First-principles data

When the product complex of the gas-phase ligand exchange SiH3N(CH3)2 + Al(CH3)3 → SiH2(CH3)(N(CH3)2) + AlH(CH3)2 (multiplicity = 1) is calculated with ωB97X-D3(BJ), the entropy change from the isolated reactants at 298 K and 1 bar is -203.9 J/(mol K), the N···Al separation in the additional bonding contact between the reactants is 2.06 Å, the Mayer bond order of the extra nitrogen–aluminum bond connecting the two reactant fragments is 0.44 and the Hirshfeld charge of the first reactant fragment is 0.15 e.
We ran ωB97X-D3(BJ) on the reactant complex of the gas-phase reaction RuCp2 + Si(OH)3(Si(OH)3) → Ru(Si(OH)3)Cp + Si(OH)3(cyclo[CHCHCHCHCH]) (singlet; second reactant: a molecular model of an oxygen vacancy, which is an Si-Si bond; surface modeled: silica) and found that its entropy change from the isolated reactants at 298 K and 1 bar is -172.7 J/(mol K) and its Hirshfeld charge of the first reactant fragment is 0.12 e.